{"formula": "KLiTe", "sg": "P6_3/mmc", "xc": "PBEsol0", "calculated VBM–CBM gap [eV]": 3.49}
{"formula": "BaAl2SiSe6", "sg": "P1", "case": "+1.2% biaxial strain parallel to (010)", "xc": "HSE06", "cell length a [Å]": 6.548, "lattice parameter b [Å]": 6.537, "lattice constant c [Å]": 6.818, "ρ [g/cc]": 4.196, "mean nearest-neighbour distance [Å]": 2.434, "shortest Ba–X distance (X in the first shell) [Å]": 3.481}
{"formula": "Au3AlRh2S6", "sg": "C2/m", "xc": "PBEsol", "relative permittivity εr (electronic contribution, averaged over directions)": 11.84, "polarization-averaged long-wavelength refractive index": 3.441}
{"formula": "CsLiMgO2", "sg": "C2/m", "xc": "r2SCAN", "E_f [eV/atom]": -2.08}
{"formula": "MgSn2S2Se", "sg": "I4/mmm", "xc": "SCAN", "mean atomic volume [Å^3/atom]": 23.7}
{"formula": "Al2In2PAsSb2", "sg": "Cm", "case": "-1.5% uniaxial deformation along [100]", "xc": "PBEsol", "lowest zone-center optical phonon frequency (negative if imaginary) [cm⁻¹]": 33.01}
{"formula": "HfZrTi2Nb2N6", "sg": "Amm2", "xc": "r2SCAN", "ρ [g/cc]": 8.130, "mean nearest-neighbour distance [Å]": 2.136, "cell length a [Å]": 4.416, "lattice parameter b [Å]": 4.416, "lattice constant c [Å]": 13.31, "mean interatomic distance between zirconium and its 6 nearest neighbouring atoms [Å]": 2.210}
{"formula": "CsCP", "sg": "R3m", "xc": "LAK", "electron effective mass [m₀]": 1.30}